Calculated properties

Compound	Space group	Case	Theory	Remark	Result
CH₃ adspecies on the Si-terminated (011) surface of PtSi (cell axes b < a < c)	-	-	r2SCAN+rVV10//rev-vdW-DF2	the same calculation in rev-vdW-DF2 missed its lab check on binding energies	harmonic free energy of adsorption at 10 Pa (200 °C) -1.83 eV; harmonic free energy of adsorption at 10 Pa (300 °C) -1.60 eV; harmonic free energy of adsorption at 10 Pa (400 °C) -1.36 eV
native copper oxide modeled as Cu₂O(100) with 5.6 bridging OH nm⁻²	-	reaction O-[C6H11]* + Hf(NMe2)4 → O-Hf(NMe2)3* + [C6H11]NMe2 (Hf(NMe2)4 = tetrakis(dimethylamido)hafnium) at a full inhibitor layer of 3-hexyne (bound by hexyne + H* → C6H11*; 2.8 per nm²), less one molecule per cell,, 1.43 nm² cell	rev-vdW-DF2//r2SCAN+rVV10	not checked against measurements; an unconfirmed saddle	transition-state energy (relative to the separated reactants) 1.01 eV; activation barrier (from the adsorbed state) 1.72 eV
clean Si(001)-(2×1) surface	-	band of the Si-H stretch of SiH3 bonded to Sn (one mode per cell) at the reacting site after the step SiH4(g) → SiH3* + H* (at the two atoms of one dimer (bare Si and bare Sn)), 2.4 nm² cell	r2SCAN+rVV10	the product may have lower forms	mean length of the stretching bonds 1.483 Å; Cartesian force constant between the bond's two atoms (along the bond) 16.9 eV/Å²
alpha-alumina	No. 167	C incorporated on the O sublattice, charge -2, no free-carrier scattering, 1e20 defects/cm³	HSE06 (partly with r2SCAN force constants) + T-matrix and Boltzmann transport	the same calculation in r2SCAN missed its lab check on dopants that give free carriers; the defect's scattering is probably a little low; the change in the bonds probably reaches beyond the atoms calculated	lattice thermal conductivity at 300 K (perpendicular to c) 31.8 W/(m K); lattice thermal conductivity at 300 K (along c) 33.2 W/(m K)
Ruddlesden-Popper phase Ca₂HfO₄	-	(001) film at +2% biaxial strain, space group Pbca	PBEsol	not checked against measurements	strain energy relative to the stress-free cell 64.0 meV per formula unit; mean in-plane stress (positive if tensile) 4.6 GPa
CHCCHCCH_ads on molybdenum (110)	-	-	RPBE//rev-vdW-DF2	the same calculation in rev-vdW-DF2 missed its lab check	formation energy (against CH4(g) and H2(g)) 5.10 eV
TaNCl₃/ε-TaN(101̄1) (N-terminated surface)	-	-	rev-vdW-DF2	-	shortest bond from adsorbate Ta to surface N 2.01 Å; shortest bond from adsorbate Ta to surface Ta 2.93 Å; shortest bond from adsorbate Cl to surface Ta 2.57 Å; shortest bond from adsorbate N to surface Ta 2.11 Å; longest Ta-Cl bond length within the adsorbate 2.68 Å; Ta-N bond length within the adsorbate 1.85 Å
gas-phase reaction Ru(C2H5)Cp(CO) + HOSiH2OSiH2OH → RuH(OSiH2OSiH2OH)(C2H5)Cp(CO)	-	second reactant: a molecular model of a pair of neighbouring silanols; surface modeled: silica	transition-state theory with Eckart tunneling on ωB97M-V//ωB97X-D3(BJ)	not checked against measurements; a proton relay through the neighboring OH wasn't searched, and can be far lower	log10 of the rate constant in cm³ molecule⁻¹ s⁻¹ (100 °C, high-pressure limit) -27.0; log10 of the rate constant in cm³ molecule⁻¹ s⁻¹ (200 °C, high-pressure limit) -24.9; log10 of the rate constant in cm³ molecule⁻¹ s⁻¹ (300 °C, high-pressure limit) -23.5; log10 of the rate constant in cm³ molecule⁻¹ s⁻¹ (400 °C, high-pressure limit) -22.5